Crystal  Space group  Case  Functional  Remark  Result
SeOCl2  Pca21  -  LDA  -  effective mass of electrons 1.37 m_0
C16H6N4O4  P21  at 1.5 GPa  rVV10  without LO-TO splitting  highest Γ-point phonon frequency 3224 cm⁻¹
CdHgSe2  P4/mmm  -  LDA  -  Debye temperature (elastic) 228.4 K
Co2Cu7  P-31m  on the lattice of Co2Pt7  r2SCAN  -  total magnetic moment per atom 0.45 μB per atom
Mg5CrNi2O8  P4/mmm  -  HSE06  -  computed band gap Eg 0.00 eV
Ag2Li2TiS4  Aem2  -  LDA  doubtful: it includes the strain energy of another functional's geometry  enthalpy of formation -0.98 eV atom⁻¹
AsNS2F6  C2/m  at 8 GPa  HSE06+D3  -  computed minimum direct band gap 2.692 eV
SnZnSe2  P3m1  -  HSE06+D3(BJ)  -  effective mass of electrons 0.40 m_0